Simulation summary

| Compound | Symmetry | Case | Method | Remark | Defect formation energy [eV] |
|---|---|---|---|---|---|
| Ti10CuSb5 | C2 | neutral oxygen interstitial (O_i), pure-element reservoirs, 32-atom supercell | r²SCAN | - | -4.32 |
| Sc6O5 | C2/m | neutral oxygen-site vacancy (VO) (site 3 of 3), 33-atom supercell, O-rich conditions | MACE-MPA-0 (machine-learned potential) | - | 6.08 |
| Ca2PtPdSn4 | Amm2 | neutral Pd vacancy, 32-atom cell, from the pure elements | revTPSS | doubtful: it includes the strain energy of another functional's geometry | 1.90 |
| La2RhAu3Zn4 | P-4m2 | neutral lanthanum on the gold site (LaAu) (4-fold site), pure-element reservoirs, 30-atom supercell | PBEsol | - | 1.23 |
| La5In3 | C2/c | neutral indium-site vacancy (VIn) (next to 2 In and 8 La), 32-atom supercell, La-rich conditions | PBEsol | - | 0.84 |
| Pd5Sn | Cmmm | neutral tin on the palladium site (SnPd) (site 1 of 3), 36-atom supercell, Pd-rich conditions | r²SCAN | - | 1.85 |
| Al6AsSb5 | Cm | neutral arsenic on the antimony site (AsSb) (site 5 of 5), pure-element reservoirs, 48-atom supercell | HSE06 | - | -0.49 |
| Cd2Zn2S3Se | Fmm2 | neutral S interstitial, 32-atom cell, from the pure elements | PET-MAD-S 1.6 (machine-learned potential) | - | 1.40 |